{"compound": "WMo7N8", "space_group": "P-6m2", "method": "DFT-PBEsol", "atomic volume [Å3/atom]": 9.8}
{"compound": "SnBrI", "space_group": "P3m1", "method": "DFT (LDA)", "atomic volume [Å3/atom]": 34.4}